Compound; Symmetry; System; Functional; Relative volume change [%]
Al3P2As; P3m1, no. 156; 2 GPa; PBEsol; -2.305